compound & symmetry & system & functional & remark & result & lab value \\
\hline
tetragonal Ti-Au-In compound TiAu3In2 & P4/mmm, no. 123 & - & DFT-HSE06 & doubtful: it includes the strain energy of another functional's geometry & ΔEf -0.25 eV atom⁻¹ & - \\
Bi2Te3-type In2Te3 & R-3m, no. 166 & under uniaxial strain of +2.4% in the [0001] direction & DFT-r2SCAN & - & calculated VBM–CBM gap 0.00 eV & unstrained In2Te3 (α, F-43m): band gap 1.2 eV (0 K) \\
orthorhombic Au-Li-Ag compound Au6LiAg & Cmmm, no. 65 & under uniaxial strain of -0.75% in the [010] direction & DFT-PBEsol & - & density of states N(E) averaged over approximately EF ± 0.2 eV 0.275 states/eV per atom; strain energy per atom 0.150 meV/atom; stress along the uniaxial loading direction (positive for tension) -0.388 GPa & - \\
CaCAs2 & R-3m & - & PET-MAD-S 1.6 (machine-learned potential) & - & ΔEf 0.10 eV atom⁻¹ & - \\
orthorhombic Be4Te3Se & Amm2, no. 38 & - & DFT-r2SCAN & without LO-TO splitting & top zone-centre optical mode 521 cm-1 & - \\
Ta3AlB8 & P6/mmm & - & r2SCAN+rVV10 & - & mean atomic volume 9.0 A^3/atom & - \\
orthorhombic La-Pd-Pt compound LaPdPt4 & Cmmm, no. 65 & fixed LaPdNi4 cell & DFT-PBEsol & without LO-TO splitting & top zone-centre optical mode 378 cm-1 & - \\
rhombohedral lanthanum rhodium germanide La2Rh3Ge & R-3m, no. 166 & (0001) biaxial strain, ε = -3% & vdW-DF3-opt2 & - & mean atomic volume 18.2 A^3/atom & - \\
trigonal Mg-Lu-In compound Mg2Lu3In & P-3m1, no. 164 & - & DFT-PBEsol & - & elastic constant C33 133.2 GPa; elastic constant C44 27.18 GPa; max. Γ phonon freq. (computed cell) 230.7 cm-1; isotropic Poisson ratio (VRH) 0.270; longitudinal wave velocity of the polycrystalline aggregate 3.482 km s⁻¹; polycrystalline shear wave velocity 1.955 km s⁻¹ & - \\
Sr4As2BrI & R-3m & - & PET-OMat-S (machine-learned potential) & - & mean atomic volume 35.4 A^3/atom & - \\
monoclinic magnesium zinc mercury oxide MgZn3Hg2O6 & Pm, no. 6 & - & DFT-HSE06 & - & ΔEf -1.23 eV atom⁻¹ & - \\
orthorhombic B2NP & Pmn2_1, no. 31 & - & DFT-PBEsol & - & K0 228 GPa & - \\